PbSnSSe (P21/m), (010) surface, 6.3 Å film | r2SCAN meta-GGA | CBM depth below vacuum: 3.84 eV
Sn3S2Se4 (C2/m, #12), nanosheet, layer count 1 | HSE06@PBE | CBM depth below vacuum: 4.97 eV
PbSn5Te6 (C2/m), (010) surface, 20.1 Å film | HSEsol | CBM depth below vacuum: 4.32 eV
RbKAu2 (Amm2), (010) surface, 4.7 Å film | r2SCAN meta-GGA | CBM depth below vacuum: 1.44 eV
ZrTeS4 (P2/m, #10), nanosheet, 3 ML | HISS+SOC | CBM depth below vacuum: 4.73 eV
TlCs2Cl5(100) surface (I4mm, #107), t_film = 11.6 Å | SOGGA | CBM depth below vacuum: 4.56 eV
SnO2 (P-3m1, #164), nanosheet, 3 ML | PBEsol+D3 | CBM depth below vacuum: 5.99 eV; vs experimental value: SnO2 (P42/mnm): electron affinity 4.5 eV
NbAlO4(010) surface (C2/c, #15), t_film = 5.0 Å | SOGGA | CBM depth below vacuum: 3.39 eV
Al2PAs(100) surface (Pca2_1, #29), t_film = 13.6 Å | DFT (PBEsol) | CBM depth below vacuum: 4.31 eV
AuCsSe3(001) surface (C2/c, #15), t_film = 14.1 Å | DFT (PBEsol) | CBM depth below vacuum: 3.52 eV
Cd3Hg2Se5 (R3m), (11-20) surface, 8.6 Å film | DFT (PBEsol) | CBM depth below vacuum: 4.55 eV
AlCuSe2(101) surface (P4_2/m, #84), t_film = 4.2 Å | DFT (PBEsol) | CBM depth below vacuum: 3.74 eV
Sn4TiS5Se5 (Cm, #8), nanosheet, 2 ML | r2SCAN+D3(BJ) (remark: doubtful) | CBM depth below vacuum: 5.75 eV
CaHgI2 (R-3m), (11-20) surface, 11.0 Å film | DFT-LDA | CBM depth below vacuum: 2.85 eV
AlGa2In2Sb5(100) surface (I-4m2, #119), t_film = 4.4 Å | DFT (PBEsol) | CBM depth below vacuum: 3.95 eV
InAl3As2Sb2 (P3m1), (11-20) surface, 6.4 Å film | r2SCAN meta-GGA | CBM depth below vacuum: 4.38 eV